First-principles data

formula & symmetry & method & remark & energy of mixing from BaAs2B2O7 and BaBi2B2O7 in the R32 structure [meV/atom] \\
\hline
BaBiAsB$_2$O$_7$ & R3 & r2SCAN+D3(BJ)-ATM & doubtful: the cell and its end members may not have kept one structure & -5.319 \\